Calculated properties

When the neutral V_Zr defect in ZrNb2C3 (Immm) (supercell size: 30 atoms, reference: pure elements) is calculated with r2SCAN+SOC (remark: doubtful: it includes the strain energy of another functional's geometry), the defect formation enthalpy ΔHf is 5.96 eV.
We ran r2SCAN on the Sc_Hf defect (10-fold site) in Hf3In4 (P4/mbm) (1/12 substitution) and found that its a-axis length is 10.24 Å, its c-axis length is 3.109 Å, its mean dopant–neighbour distance over the 10 closest atoms is 3.116 Å and its change in cell volume per atom is 0.191 %.